Calculated properties

TiCo2Al2 [I4/mmm] was studied in rev-vdW-DF2, where its density of states within about 0.4 eV of the Fermi energy equals 1.028 states/eV per atom, its DOS spin polarization near EF equals -32.44 % and its largest local magnetic moment (spin contribution) equals 1.299 μB.
Within HSE06 hybrid DFT, Mg4CdO5 [I4/m] (on the lattice of Mg4ZnO5) is found to have a calculated bandgap energy of 4.46 eV.
NbVRh2Pt2Zn2 [C222] was studied in r²SCAN+D3(BJ)-ATM, where its volume equals 14.3 A^3/atom.
Within HSE06+D3(BJ), HfSn2Te6 [P-3m1] (+2% biaxial strain in the (0001) plane) is found to have a density of states within about 0.2 eV of the Fermi energy of 0.141 states/eV per atom, an E_strain of 6.262 meV/atom and a ⟨σ∥⟩ (tension positive) of 1.729 GPa.
Zn3Ag [Cmmm] was studied in r²SCAN+SOC, where its density of states within about 0.2 eV of the Fermi energy equals 0.239 states/eV per atom and its average Fermi velocity equals 11.32 10⁵ m/s.
MgInBr2Cl [P4/mmm] was studied in HSE06 hybrid DFT, where its frequency of the lowest Γ-point optical mode (negative values denote imaginary frequencies) equals -28.50 1/cm.
Within PBEsol+DMFT, YZn3Ru2 [Cmmm] (on the lattice of YZn3Co2) is found to have a calculated bandgap energy of 0.00 eV.
Zr2S2SeTe [P3m1] was studied in DFT-LDA, where its density of states within about 0.2 eV of the Fermi energy equals 0.229 states/eV per atom.
Within r2SCAN meta-GGA, CdZnAl4O8 [R3m] is found to have a ρ_calc of 4.874 g/cm3, a mean distance to the closest neighbouring atom of 1.882 Å, a cell parameter a of 5.792 Å, a c-axis lattice parameter of 14.55 Å and an average distance from the Al site to the atoms in its nearest-neighbour shell of 1.926 Å.
In4BSb5 [Imm2] (-0.5% biaxial strain in the (001) plane) was studied in rMS-RPBEl, where its density of states within about 0.2 eV of the Fermi energy equals 0.046 states/eV per atom.
MoAs2 [C2/m] (at 20 GPa) was studied in r2SCAN meta-GGA, where its bulk modulus K equals 239 GPa.
Within MS-PBEl, Ta2RuCN2 [Pm] is found to have a ΔEf of -0.11 eV per atom.
BiScSeTe2 [R-3m] was studied in r²SCAN+rVV10 (remark: doubtful: two programs disagree under rVV10), where its c-axis lattice parameter equals 61.31 Å.
Ti3Zr3Au2 [R32] was studied in PET-MAD-S 1.6 (machine-learned potential), where its second-order elastic constant C44 equals 61.69 GPa, its Poisson's ratio (Voigt–Reuss–Hill average) equals 0.299, its longitudinal wave speed cL in a polycrystal equals 4.644 km/s, its shear sound speed (polycrystalline) equals 2.487 km/s and its ΘD (elastic) equals 310.9 K.
HgCd3S4 [R3m] was studied in r2SCAN meta-GGA, where its volume equals 25.5 A^3/atom.
Sn3Ge2Si3 [P3m1] was studied in r²SCAN+rVV10, where its density of states within about 0.2 eV of the Fermi energy equals 0.150 states/eV per atom.